{"compound": "hydroxylated monoclinic ZrO2(-111) with 4.5 bridging OH nm⁻²", "system": "reaction O-H* + Hf(MeCp)2Me(OMe) → O-Hf(MeCp)2(OMe)* + CH4 (Hf(MeCp)2Me(OMe) = methoxo(methyl)bis(methylcyclopentadienyl)hafnium), 1.33 nm² surface unit cell, gas-phase pressure of 10 Pa", "method": "transition-state theory on rev-vdW-DF2//r²SCAN+rVV10", "remark": "this method missed its lab check on sticking probabilities; includes a rearrangement of the surface; other bonds change too; with estimated vibrations", "log10(k/s⁻¹) from the adsorbed state at 250 °C": 8.7}
{"compound": "rutile TiO2 with 1 Hf for Ti in 8 formula units", "system": "(110) film clamped to the lattice of SnO2, space group Cm, the ideal rutile cell's axes a ≤ b", "method": "LDA", "remark": "not checked against measurements; functionals give different space groups; for one orientation of the dopants; the cell is polar, so this may be a frozen ferroelectric's response; undoped rutile TiO2 comes out much too soft; includes local shifts around the defects", "polarization P from ionic displacements and formal charges [μC/cm2]": 28.4}
{"compound": "a-SiO2 with an OH site density of 4.1 sites/nm²", "system": "reaction O-H* + Si(NCO)4 → O-Si(NCO)3* + HNCO, 1.45 nm² supercell", "method": "HSE06-D3(BJ)//r²SCAN+rVV10", "remark": "r2SCAN+rVV10 missed its lab check on barriers; one patch of a glass that a learned potential made; the adsorbed and transition states count from slightly different forms of the surface; the slab has a lower form", "reaction barrier from the adsorbed state [eV]": 1.44}
{"compound": "bare (100) face of TiN", "system": "tetrakis(dimethylamido)molybdenum adsorbed on a full inhibitor layer of butanethiol (bound by BuSH → C4H9S* + ½ H2; 5.6 per nm²), less one molecule per cell,, 1.78 nm² surface unit cell, gas-phase pressure of 10 Pa", "method": "transition-state theory on r²SCAN+rVV10", "remark": "not checked against measurements; its electronic state is in doubt; the reference layer relaxed to a lower form; with estimated vibrations", "log10 θ_mol,eq (fractional, non-reactive) at 250 °C": -9.1}
{"compound": "gas-phase dissociative electron attachment e⁻ + BCl2(OEt) → BCl2 + OEt⁻", "method": "ωB97M-V//ωB97X-D3(BJ)", "remark": "not checked against measurements", "E_th (thermochemical, 0 K) [eV]": 4.30}
{"compound": "dissociative electron attachment to gas-phase InHF2 yielding F⁻ and InHF", "method": "PBE0-D3(BJ)//ωB97X-D3(BJ)", "remark": "not checked against measurements", "E_th (thermochemical, 0 K) [eV]": 1.38}
{"compound": "reaction cyclo[CH2CH2CH2CH2CH2]* → cyclo[CH2CH2CH2CH2CH]* + H* on Al-terminated γ-TiAl(110)", "method": "harmonic transition-state theory on RPBE//rev-vdW-DF2", "log₁₀(k_−1/s⁻¹), reverse step, per site with θ = 1 for each reacting adsorbate, T = 300 °C": 2.5, "log10 of the reaction probability per gas-surface collision at 300 °C": -19.2}
{"compound": "a-Al2O3 surface, no adsorbates", "system": "reaction AlCl3(py)* + 3 H* (on O) → Al vacancy holding 3 H + AlCl3(py)(g) (py = pyridine) at a top Al atom (originally bonded to 3 O), 1.11 nm² surface cell", "method": "RPBE//r²SCAN+rVV10", "remark": "not checked against measurements; one patch of a glass that a learned potential made", "etch product desorption energy [eV]": 0.77}
{"compound": "Si–O bond cleavage in SiH(OSiH3)2–OSiH3 (hydrogen silsesquioxane cluster model) by HF with H3O⁺ in aqueous solution", "system": "reactants plus 3 explicit H2O, preformed etchant complex conc. 1 M, associative mechanism", "method": "r²SCAN-D4/SMD//B3LYP-D4", "remark": "this method missed its lab check", "activation free energy at 25 °C (largest rise from the reactants or any earlier minimum) [kJ mol⁻¹]": 74.7, "base-10 logarithm of the per-bond Eyring rate in s⁻¹ at 25 °C and a pre-associated etchant concentration of 1 mol L⁻¹": -0.3}
{"compound": "second intermediate in the aqueous oxidation of the Si-P bond of SiH2(OH)-PH2 (a cluster model of phosphorus-doped silicon) by peracetic acid", "system": "3 further explicit waters, etchant at 1 mol/L, multistep oxidation; at this point: adduct after the oxidant has split", "method": "ωB97M-V/SMD//B3LYP-D4", "Si–P(leaving group) Wiberg bond index": 0.42, "intrinsic atomic orbital (IAO) charge on the Si center [e]": 1.20, "IAO charge on the leaving P [e]": 0.72}
{"compound": "SiH2I2* → SiHI2* + H* on Mo(111)", "method": "harmonic transition-state theory on rev-vdW-DF2", "remark": "this method missed its lab check on barriers; the path may rise further; it probably has a faster way to split; only an estimate, as no saddle converged", "log10(k_f/s⁻¹) at 200 °C": 6.9, "log10(k_f/s⁻¹) at 300 °C": 7.9, "log10(k_f/s⁻¹) at 400 °C": 8.6, "log₁₀(k_−1/s⁻¹), reverse step, per site with θ = 1 for each reacting adsorbate, T = 300 °C": -11.6, "log10 of the reaction probability per gas-surface collision at 300 °C": 0.0}
{"compound": "a shorted capacitor of polar (Pca21) HfO2 (001) between RuAl(110) electrodes", "system": "8 cation planes thick, CsCl-type RuAl strained to fit the film, abrupt single-domain model, polarization counted from cubic fluorite", "method": "r²SCAN+rVV10", "remark": "not checked against measurements", "P_z(mid-film structure) − P_z(cubic fluorite) at zero field [μC/cm2]": 60.0, "dielectric displacement at the film centre [μC/cm2]": 61.2, "out-of-plane strain at the film center relative to bulk with the same in-plane lattice parameters [%]": -0.3, "avg. out-of-plane polar cation–anion offset (bulk) [Å]": 0.29}
{"compound": "InGaZnO4 quenched into the amorphous state at 270 K ps⁻¹", "system": "O atom (bonded to 2 In and 3 Zn at 2.08 to 2.33 Å), pristine, quenched model 4", "method": "r²SCAN", "remark": "such values missed their lab check; a learned potential made the glass", "¹⁷O NMR quadrupolar coupling parameter C_Q [MHz]": 2.24, "EFG asymmetry parameter η": 0.71}
{"compound": "Al-terminated θ-CuAl2(001) with adsorbed cyclo[CH2CHCHCHCHCHCHCH]", "method": "rev-vdW-DF2", "minimum adsorbate–surface C–Al distance [Å]": 2.07, "r_max(C–C), adsorbate-internal bonds [Å]": 1.54}
{"compound": "Al0.75Sc0.25N with 8.33% cation-site Y doping in the layered-hexagonal (h-BN-type) phase, layers held planar", "system": "film constrained in plane to the (0001) net of the wurtzite phase, equibiaxial strain -2%, alloy modeled by one Al32Sc12Y4N48 SQS", "method": "HSE06 on r²SCAN+rVV10 geometries", "remark": "this method missed its lab check", "calculated band gap (counting any defect levels) [eV]": 2.7}
{"compound": "GeO2 on Ge(111)", "system": "int. 1", "method": "HSE06", "remark": "one small model of the interface; this method missed its lab check", "ΔE_v (Ge VBM − a-GeO2 VBM) [eV]": 3.30, "conduction band edge offset between Ge and amorphous GeO2 (positive when the Ge edge is lower) [eV]": 1.22}
{"compound": "polar orthorhombic Hf0.5Zr0.5O2(111) thin film (space group Pca2_1) with palladium (111) top and bottom electrodes shorted together", "system": "single-domain ordered-alloy film of 6 cation layers, abrupt interfaces, fcc-Pd coherently strained to the film, cubic fluorite as the polarization reference", "method": "PBEsol on r²SCAN+rVV10 geometries", "remark": "not checked against measurements", "through-thickness electric field in the film (positive along P, negative against it) [MV/cm]": -1.1}
{"compound": "Si(111) terminated with one H per outermost Si atom", "system": "etch step (*Si)GeI3 + HCl(g) → *SiH + GeI3Cl(g) (HCl breaking the last Ge-Si back bond), 1.15 nm² surface cell", "method": "rev-vdW-DF2//r²SCAN+rVV10", "remark": "r2SCAN+rVV10 missed its lab check on barriers; a lower path may exist", "energy barrier from the adsorbed state [eV]": 2.27, "energy of the transition state relative to the isolated reactants [eV]": 2.03, "reverse reaction barrier with the products still adsorbed [eV]": 2.12, "overall activation energy with desorption included, taken as the largest climb from any state to a later one [eV]": 2.27}
{"compound": "In-Ga-Zn oxide (amorphous, 2:2:1 metal atomic ratio)", "system": "O atom (bonded to 1 In, 1 Ga and 1 Zn at 1.80 to 2.13 Å), pristine, quenched model 6", "method": "r²SCAN with semicore states", "remark": "such values missed their lab check; a learned potential made the glass", "¹⁷O NMR quadrupolar coupling parameter C_Q [MHz]": 5.06}
{"compound": "hexagonal vanadium disilicide", "space_group": "P6_222, No. 180", "system": "randomly distributed substitutional V on Si sites, 5% of Si sites, equivalent to 3.2 per 100 total lattice sites", "method": "PBEsol", "typical nearest-neighbour V–V separation [Å]": 3.05, "typical distance d(V–Si) to the closest Si atom [Å]": 2.48, "typical nearest-neighbour Si–Si separation [Å]": 2.47}
{"compound": "[Cu(C2H3O2)(OH)]⁻ in aqueous solution", "system": "linear, singlet, ligand bound by 1 carboxyl O; ligand, in any protonation state: acetate", "method": "B3LYP-D4/C-PCM with no outer waters", "Cu–O(carboxyl) bond length [Å]": 1.882, "Cu–OH distance [Å]": 1.847}
{"compound": "oxidation of the In–As bond in the InAs cluster model InCl2(H2O)-AsH2 by Br2 in aqueous solution", "system": "single-step oxidation in 1 M etchant, 3 extra water molecules treated explicitly", "method": "ωB97M-V/C-PCM//B3LYP-D4", "remark": "this method missed its lab check; no saddle was found, so a constrained structure stands in for it; in ωB97M-V/SMD it lies below a neighboring minimum, so is no barrier from that side; includes the metal's uptake of water; the metal may hold too few waters", "Gibbs energy of activation Δ‡G at 25 °C referenced to the separated reactants (In–Br and As–Br bond making, In–As and Br–Br bond breaking) [kJ mol⁻¹]": 13.0}
{"compound": "glassy Nb2O5", "system": "one He atom, at the bottleneck of one simulation cell, within a ring of 6 Nb and 6 O, centered 1.95 Å from the nearest atom of the unperturbed glass, shortest contact He···O 2.25 Å", "method": "transition-state theory on r²SCAN+rVV10", "remark": "not checked against measurements; a learned potential made the glass; uncertain by an order of magnitude or more; a real film may be far more permeable", "log10 P at 25 °C for that cell (dilute-gas permeability P in mol/(m·s·Pa))": -22.6, "log10 P at 200 °C for that cell (dilute-gas permeability P in mol/(m·s·Pa))": -19.0, "log10 P at 400 °C for that cell (dilute-gas permeability P in mol/(m·s·Pa))": -17.3}
{"compound": "CH2C(ads) → CHC(ads) + H(ads) on HfN(100) with mixed Hf/N termination", "method": "rev-vdW-DF2", "remark": "not checked against measurements; the program warned about an electronic state", "reaction energy E_rxn, non-interacting separate adsorbates [eV]": -0.29}